Simulation summary

BaO₆SbV (P312)
functional: PET-OMAD-S (machine-learned potential)
elastic modulus C44: 32.38 GPa
isotropic Poisson ratio (VRH): 0.322
vL (polycrystal): 5.234 km/s
transverse wave speed cT in a polycrystalline solid: 2.680 km/s
Debye temperature derived from elastic moduli: 364.1 K